{"formula": "InAlO3", "sg": "R32", "xc": "MACE-MPA-0+D3(BJ) (machine-learned potential)", "atomic volume [A^3/atom]": 10.7}
{"formula": "Hf2VCN2", "sg": "Imm2", "case": "-4.5% biaxial strain in the (010) plane", "xc": "PBEsol", "remark": "not the ground state; doubtful", "D(E) averaged from about 0.2 eV below to about 0.2 eV above EF [states/eV per atom]": 0.463, "total energy per atom referenced to zero strain [meV/atom]": 103.0, "average of the two in-plane principal stresses (tension taken as positive) [GPa]": -38.24}
{"formula": "CsGeBrI2", "sg": "P4/mmm", "case": "keeping the CsGeClI2 lattice", "xc": "rev-vdW-DF2", "remark": "without LO-TO splitting", "maximum zone-center phonon frequency (no LO-TO splitting) [cm-1]": 86}
{"formula": "CaSnZr2S6", "sg": "P4/mmm", "xc": "SevenNet-l3i5 (machine-learned potential)", "remark": "without LO-TO splitting", "maximum zone-center phonon frequency (no LO-TO splitting) [cm-1]": 432}
{"formula": "Nb3Cr2N5", "sg": "C2/m", "xc": "r²SCAN", "D(E) averaged from about 0.2 eV below to about 0.2 eV above EF [states/eV per atom]": 0.379, "spin polarization around the Fermi energy [%]": 13.65, "maximum spin magnetic moment on a single atom [Bohr magnetons]": 2.407}
{"formula": "Na2TeO", "sg": "P31m", "xc": "PBE", "atomic volume [A^3/atom]": 24.1}
{"formula": "Ni5Zn4Ga", "sg": "P4/m", "case": "-3.6% uniaxial strain along [001]", "xc": "PBE", "D(E) averaged from about 0.2 eV below to about 0.2 eV above EF [states/eV per atom]": 0.446, "total energy per atom referenced to zero strain [meV/atom]": 5.194, "uniaxial stress (tension positive) [GPa]": -4.337}
{"formula": "zincblende indium phosphide", "experiment": "band gap 1.34 eV (zincblende, 300 K, direct)", "xc": "HSE06", "theoretical direct band gap [eV]": 1.649}
{"formula": "LiVNI", "sg": "P-6m2", "xc": "PBE+D3(BJ)", "remark": "doubtful", "formation energy from the elements [eV atom⁻¹]": -0.37}
{"formula": "WAl", "sg": "Cmmm", "xc": "r2SCAN+rVV10", "atomic volume [A^3/atom]": 15.1}
{"formula": "CaCdPb", "sg": "P-62m", "case": "+2% axial strain along [1-100] at fixed cross-section", "xc": "PBEsol", "D(E) averaged from about 0.2 eV below to about 0.2 eV above EF [states/eV per atom]": 0.210, "total energy per atom referenced to zero strain [meV/atom]": 2.070, "uniaxial stress (tension positive) [GPa]": 1.329}
{"formula": "AuInSn3", "sg": "Cc", "case": "-1.5% uniaxial strain parallel to [001]", "xc": "r²SCAN", "maximum distance from Sn to its first-shell neighbors [Å]": 3.070, "average lateral strain [%]": 0.619}